crystal  case  functional  remark  result
Mo(CO)6 adsorbate on the (101) surface of α-cristobalite SiO2 bearing 2.4 Me3SiO– and 2.4 OH groups per nm²  coverage 0.61 × 10¹⁴ cm⁻², molecular state  RPA@PBEsol//r2SCAN+rVV10  not checked against measurements; one of several forms of this termination  E_ad (negative values indicate attraction to the surface) -0.42 eV
CuCl adsorbed on Al-terminated θ-CuAl2(001) precovered with 2.7 Al per nm²  simulation cell of 1.46 nm² in the surface plane  r2SCAN+rVV10//rev-vdW-DF2  the same calculation in rev-vdW-DF2 missed its lab check on clean surfaces; the surface itself rearranges; an adsorbed state may be short-lived  adsorption energy, with more negative values meaning stronger binding -4.43 eV
NH3 adsorbed on Si(111), with one CH3 on each top Si atom  coverage 0.87 per nm², intact  RPA@PBEsol//r2SCAN+rVV10  not checked against measurements  E_ad (negative values indicate attraction to the surface) -0.09 eV
MeOH adsorbed on amorphous HfO2 with 6.7 OH per nm²  coverage 0.84 × 10¹⁴ cm⁻², molecular state  rev-vdW-DF2//r2SCAN+rVV10  not checked against measurements; one small patch, and a learned potential made the glass  E_ad (negative values indicate attraction to the surface) -0.99 eV
aniline adsorbed on bare β-Mo2N(001)  coverage 0.69 per nm², intact  rev-vdW-DF2  the same calculation in r2SCAN+rVV10 missed its lab check; the surface is metastable, as it has a lower form  E_ad (negative values indicate attraction to the surface) -2.37 eV
cyclo-C(CH2CH3)CH2CH2CH2CH adsorption structure on Ir(111)  -  RPBE//rev-vdW-DF2  the same calculation in rev-vdW-DF2 missed its lab check  adsorption energy, with more negative values meaning stronger binding 0.36 eV; energy of formation from CH4(g) and H2(g) 7.15 eV
MoCl4(ads) on NH-precovered Mo(110) with a NH areal density of 10.7 × 10^14 cm⁻²  simulation cell of 1.12 nm² in the surface plane  r2SCAN+rVV10//rev-vdW-DF2  the same calculation in rev-vdW-DF2 missed its lab check on clean surfaces; the layer rearranges into a higher form than its reference, and a lower one may exist; an adsorbed state may be short-lived  adsorption energy, with more negative values meaning stronger binding -2.50 eV
EtOH adsorbed on bare monoclinic WO3(001)  coverage 0.92 × 10¹⁴ cm⁻², molecular state  r2SCAN+rVV10  -  E_ad (negative values indicate attraction to the surface) -1.46 eV
SiMe3Cl adsorbed on GaN(0001), with OH on three in four of the top Ga atoms and H2O on the rest  coverage 0.95 × 10¹⁴ cm⁻², molecular state  ωB97M-V//r2SCAN+rVV10  not checked against measurements; the slab has an unscreened polarization field; the surface is metastable, as it has a lower form; at best metastable, as a reacted form is lower in r2SCAN+rVV10  E_ad (negative values indicate attraction to the surface) -0.46 eV
Si2H6 adsorbed on bare rutile SnO2(110)  coverage 0.78 per nm², intact  rev-vdW-DF2//r2SCAN+rVV10  not checked against measurements; depends on the slab's thickness; at best metastable, as a reacted form is lower in r2SCAN+rVV10  E_ad (negative values indicate attraction to the surface) -0.80 eV
HF adsorbed on amorphous Si3N4 with 4.3 NH2 and 4.3 NH per nm²  coverage 0.86 per nm², intact  RPA@PBEsol//r2SCAN+rVV10  not checked against measurements; one small patch, and a learned potential made the glass; the surface is metastable, as it has a lower form  E_ad (negative values indicate attraction to the surface) -0.78 eV
Ti(N(CH3)2)4 adsorbed on Si-terminated C54-TiSi2(111)  -  optB88-vdW//rev-vdW-DF2  the same calculation in rev-vdW-DF2 missed its lab check  adsorption energy, with more negative values meaning stronger binding -1.98 eV; ΔE_form (ref. Ti(s), CH4(g), NH3(g), H2(g)) 3.48 eV
SiH2Cl2 adsorbed on OH-terminated amorphous InGaZnO4 (6.9 OH nm⁻²)  coverage 0.86 × 10¹⁴ cm⁻², molecular state  rev-vdW-DF2//r2SCAN+rVV10  not checked against measurements; one small patch, and a learned potential made the glass; the surface is metastable, as it has a lower form; at best metastable, as a reacted form is lower in r2SCAN+rVV10  E_ad (negative values indicate attraction to the surface) -0.90 eV
HfCl4 on (111)-oriented diamond with a single hydrogen atom bonded to every surface carbon  coverage 1.14 × 10¹⁴ cm⁻², molecular state  RPA+rSE@PBEsol//r2SCAN+rVV10  not checked against measurements  E_ad (negative values indicate attraction to the surface) -0.38 eV
Rh(acac)(CO)2 adsorbed on Rh(111) precovered with 10.2 Si per nm²  1.57 nm² cell, acac: acetylacetonate  RPBE//rev-vdW-DF2  the same calculation in rev-vdW-DF2 missed its lab check on clean surfaces  adsorption energy, with more negative values meaning stronger binding -1.59 eV
SiH4 adsorbed on fluorinated bixbyite Y2O3(111), with 9.3 F per nm²  coverage 0.52 per nm², intact  HSE06-D3//r2SCAN+rVV10  not checked against measurements; one of several forms of this termination  E_ad (negative values indicate attraction to the surface) -0.50 eV
cyclo-[C(CH(CH3)2)CH2CH2C(CH3)CHCH] on Ru(10-11)  -  r2SCAN+rVV10//rev-vdW-DF2  the same calculation in rev-vdW-DF2 missed its lab check; some starts fell apart, so it may be short-lived  adsorption energy, with more negative values meaning stronger binding -3.41 eV; energy of formation from CH4(g) and H2(g) 6.42 eV
TiI4(ads) on freestanding ML-MoS2  coverage 0.72 × 10¹⁴ cm⁻², molecular state  RPBE-D3//r2SCAN+rVV10  not checked against measurements  E_ad (negative values indicate attraction to the surface) -0.69 eV
SiCl2 adsorbate on PtSi(011) with Si termination, indexed with axes b < a < c  -  RPBE//rev-vdW-DF2  the same calculation in rev-vdW-DF2 missed its lab check  adsorption energy, with more negative values meaning stronger binding -1.39 eV; E_form (ref. HCl(g), SiH4(g), H2(g)) -1.47 eV
CH3CH2CH3 adsorbed on Ru/Si-terminated CsCl-type RuSi(110)  -  rev-vdW-DF2  this method missed its lab check  adsorption energy, with more negative values meaning stronger binding -0.37 eV; energy of formation from CH4(g) and H2(g) 0.96 eV
I2 adsorbed on hydroxylated α-Al2O3(0001), with 15.3 bridging OH per nm²  coverage 0.73 per nm², intact  RPBE-D3//r2SCAN+rVV10  not checked against measurements  E_ad (negative values indicate attraction to the surface) -0.80 eV
F* on Al/Ni-terminated NiAl(110)  -  optB88-vdW//rev-vdW-DF2  the same calculation in rev-vdW-DF2 missed its lab check  adsorption energy, with more negative values meaning stronger binding -4.92 eV; energy of formation from HF(g) and H2(g) -1.13 eV
MoBr4 on Si-terminated tetragonal MoSi2(112)  -  rev-vdW-DF2  this method missed its lab check  adsorption energy, with more negative values meaning stronger binding -2.99 eV; formation energy relative to Mo(s), HBr(g) and H2(g) -3.81 eV
EtSH adsorbed on bare θ-TaN(0001), ending in Ta  coverage 1.12 × 10¹⁴ cm⁻², molecular state  rev-vdW-DF2  the same calculation in r2SCAN+rVV10 missed its lab check; the surface is metastable, as it has a lower form; at best metastable, as a reacted form is lower in r2SCAN+rVV10  E_ad (negative values indicate attraction to the surface) -2.16 eV